Sc2Ti3Ni4ZnSn5 (Imm2) by r2SCAN -> theoretical minimum direct band gap 0.47 eV